Y2In3Al3 (Pmmm) by r2SCAN meta-GGA → shear modulus 44.4 GPa, elastic modulus 110 GPa, Poisson's ratio ν 0.23, ρ_calc 5.75 g/cm^3, bulk modulus −V(∂P/∂V) 68.2 GPa, universal elastic anisotropy index 0.01